We ran r²SCAN on the manganese niobium oxide MnNbO4 (P2/c, No. 13) (remark: not the ground state) and found that its mean distance from the Mn site to its 6 nearest neighbours is 2.016 Å.